Computed values

Compound	Case	Method	Remark	Result
amorphous gallium zinc oxide with an atomic Ga:Zn ratio of 2:1	O atom (bonded to 2 Ga and 1 Zn; to 2 Ga without the defect; 3.46 Å from the defect) at an O vacancy holding one H (charge -1; as H on metal; the missing O was bonded to 2 Ga and 1 Zn; nearest metals Ga at 1.8 Å, Ga at 1.9 Å, Ga at 3.1 Å, Ga at 3.1 Å and Zn at 3.3 Å)	HSE06 on r²SCAN geometries	such values missed their lab check; a learned potential made the glass; metals trap two of the electrons	C_Q(¹⁷O) 5.94 MHz
non-polar orthorhombic (Pbcn) Hf0.5Zr0.5O2	clamped to the polar phase's (101) plane at +3% biaxial strain, in its own lowest orientation, one quasi-random Hf16Zr16O64 cell	r²SCAN+rVV10	not checked against measurements	pseudocubic lattice parameter, shortest axis 4.959 Å; length of the middle pseudocubic axis 5.191 Å; max(a$_{pc}$, b$_{pc}$, c$_{pc}$) 5.672 Å
chlorine substituting for oxygen in amorphous indium gallium zinc oxide (In:Ga:Zn = 4:1:1)	O site with Zn–O = 1.96 Å and In–O = 2.09, 2.14, 2.20 Å before defect formation	r²SCAN	a learned potential made the glass; not checked against measurements; one site in one model; includes a lasting rearrangement of the glass	Fermi level, counted upwards from the conduction band minimum, at which the ion takes two electrons and parts into a neutral O vacancy and a distant ion (charge +1) 0.89 eV
bare InP(110)	reaction GeH4(g) → GeH3* + H* (dissociative adsorption; GeH3 goes to the In atom and H to the P atom) at two bonded surface atoms (bare In and bare P), 1.47 nm² surface cell	r²SCAN+rVV10	-	R(Ge-In) in the transition-state geometry, new bond 2.84 Å; R(H-P) in the transition-state geometry, new bond 1.76 Å; d(Ge–H) at the TS (bond cleaved) 1.95 Å; lower bound on the imaginary mode frequency at the first-order saddle point 919 1/cm
the gas-phase oxidative addition IrCp(CO) + Cl2 → IrCpCl2(CO)	-	collision theory for hard spheres 5 Å across	not checked against measurements; no saddle was found, and the real rate may be far lower; needs a change of spin, so may be far slower; may be far slower at low pressure	upper-bound log10 k$_{inf}$ (singlet pathway, T = 100 °C, k$_{inf}$ in cm3 molecule-1 s-1) -9.5; upper-bound log10 k$_{inf}$ (singlet pathway, T = 200 °C, k$_{inf}$ in cm3 molecule-1 s-1) -9.5; upper-bound log10 k$_{inf}$ (singlet pathway, T = 300 °C, k$_{inf}$ in cm3 molecule-1 s-1) -9.4; upper-bound log10 k$_{inf}$ (singlet pathway, T = 400 °C, k$_{inf}$ in cm3 molecule-1 s-1) -9.4
ZnO (P63mc) at a doping level of 2.6×10²¹ cm⁻³ (6.25% substitution of Zn by Hf)	ordered neutral dopants, r2SCAN lattice parameters of the pristine host, site symmetry 3m, spin-orbit coupling neglected	LAK on r²SCAN geometries	not checked against measurements; another form is close in energy, and other methods may prefer it	ΔE$_{V}$ on doping (host-core aligned) 0.009 eV; remaining spectral weight at the top of the valence band 63 %; atom-projected weight of Hf at the valence band edge E$_{V}$ 0.1 %; conduction-band shift ΔE$_{c}$ relative to the undoped crystal, aligned at the host cores -0.142 eV; unfolded spectral weight of the conduction band minimum 94 %; Hf contribution to the conduction band minimum 2.7 %
β-Si$_{3}$N$_{4}$(0001) functionalized with NH$_{2}$ at 6.0/nm² and NH at 6.0/nm²	band of the antisymmetric Si-N stretch of N bonded to Hf and two Si (one mode per cell) at the reacting site before the step N-H* + N-HfCl3* → (N)2HfCl2* + HCl (earlier: HfCl4 binds at N-H and loses Cl as HCl), cell area 1.5 nm²	r²SCAN+rVV10	such values missed their lab check in r2SCAN+rVV10	harmonic frequency 1045 1/cm; harmonic vibrational frequency upon H-to-D isotopic substitution 1044 1/cm
B diffusion in bulk Cu	-	RPBE	the same calculation in r2SCAN missed its lab check	energy of substitutional B above the most favourable B configuration there 0.42 eV; interstitial boron energy relative to the most stable boron state there 0.00 eV